Calculated properties

GaRhO3 (Cmc21) by r2SCAN+rVV10 → mean atomic volume 10.7 Å³ per atom
V<sub>3</sub>NiRu<sub>2</sub> (Cmmm), recoil-free γ-ray resonance absorption by ruthenium-99 by DFT (r2SCAN) → average isomer shift relative to Ru metal 0.10 mm/s
K4Pm3AcO8 (R-3m) by hybrid DFT (HSE06) (remark: 4f levels left out) → computed energy gap 4.92 eV
Pu2Ir5B4 (Fmmm) by DFT (r2SCAN) → formation enthalpy -0.73 eV/atom
BaTi6O11 (Cmc21) by r2SCAN+U shifted to the HSE06 gap → refractive index extrapolated to infinite wavelength 2.63, optical dielectric constant 6.90, n at 589 nm 2.62, birefringence Δn at long wavelengths 0.203, optical anisotropy Δn (589 nm) 0.582, E<sub>onset</sub> (direct absorption, α = 1/μm) 1.31 eV
Sc2Ir5Sn (Pbam) by DFT (r2SCAN) → formation enthalpy -0.74 eV/atom
Sc3SeI4Cl3 (P3m1) by r2SCAN+rVV10 → energy separation between the two highest valence bands 0.00 eV
C16H18Cu3N2O18P4 (P-1) by r2SCAN+rVV10 → nearest-neighbour bond length d(H–O) 0.98 Å, nearest-neighbour bond length d(N–H) 1.03 Å, nearest-neighbour bond length d(H–C) 1.08 Å, nearest-neighbour bond length d(C–O) 1.25 Å, NN C–C separation 1.38 Å, nearest-neighbour bond length d(P–O) 1.51 Å
Mg4Zn3Ga (R-3m) by DFT (r2SCAN) → Zn 3d projected DOS at the Fermi level (states/eV per Zn atom) 0.005, Ga 4s projected DOS at the Fermi level (states/eV per Ga atom) 0.067, Ga 4p projected DOS at the Fermi level (states/eV per Ga atom) 0.47
KS<sub>2</sub> (I-42d) by r2SCAN+rVV10 → computed E<sub>g</sub> (direct) 2.31 eV
Mg3B7O13Br (F-43c) by r2SCAN shifted to the HSE06 gap → E<sub>onset</sub> (direct absorption, α = 10/μm) 8.37 eV, linear absorption coefficient (direct transitions, 589 nm) 0.00 per μm, ideal solar conversion efficiency of a 0.5 micron thick PV cell without phonon-assisted absorption 0.0 %
LaCu6Al6 (Immm) by DFT (r2SCAN) → bulk modulus B 116 GPa